Computed values

crystal & space group & method & atomic volume [Å3/atom] \\
\hline
trigonal Cs1 F6 Li1 Pt1 & No. 149 & HSE06 & 18.3 \\
rhombohedral Ca2 Pd3 Zn1 & No. 166 & PBEsol & 18.2 \\